formula, space group, case, theory, result, experiment
AsLaSrTe, #160, -, DFT-HSE06, calculated band gap 1.32 eV, -
CuHgO2, #14, -, DFT-r2SCAN, volume 13.1 Å³/atom, -
HgLa2O6Zr, #58, -, DFT-r2SCAN, calculated band gap 2.97 eV, -
L21 GeNi2Zn, -, -, DFT-PBE, net moment 0.00 μB/atom, -
H6IrNaRb2, #225, -, DFT-HSE06, calculated band gap 3.62 eV, -
CsRbAu2, P63/mmc, -, DFT-PBE, calculated least direct gap 1.58 eV, -
BNi4P, #26, -, DFT-r2SCAN, volume 9.7 Å³/atom, -
CaSi5P5F2, P-3m1, -, r2SCAN+rVV10, calculated band gap 0.40 eV, -
calcite-type BGaO3, -, -, DFT-HSE06, calculated least direct gap 6.36 eV, -
CuFe2O3, #160, -, r2SCAN+U, largest atomic moment 3.94 μB; magnetisation 0.00 T, -
LaBi2O4Cl, P4/mmm, no spin, r2SCAN+rVV10, density 7.76 g/cm³; cohesive energy 5.00 eV/atom, -
VCl2·2H2O, C2/m, -, DFT-PBE, net moment 0.00 μB/atom, -
Fe8O9, #147, -, r2SCAN+U, energy of formation -1.47 eV/atom, -
Al2LaPt, #63, -, DFT-r2SCAN, energy of formation -1.02 eV/atom, -
As2Cd, #98, -, DFT-r2SCAN, density 5.71 g/cm³; energy above competing phases -31 meV/atom; cohesive energy 2.42 eV/atom, density = 5.8 g/cm³ (directly measured)
CaBe2Ge2-type Co2P2U, -, -, DFT-PBEsol, "PBEsol gap of the bands other than f, at the valence in the Hubbard-I limit 0.0 eV", -